Calculated properties

With r2SCAN+rVV10, we obtain for Ag2HfBr2Cl4 [C2/m] a ΔE_mix vs. P-31m Ag2HfCl6 and P-31m Ag2HfBr6 of -1.236 meV per atom.